Simulation summary

TeAs2 (space group P-3m1), at 1 GPa by r2SCAN+D3(BJ) => volume 24.1 Å^3/atom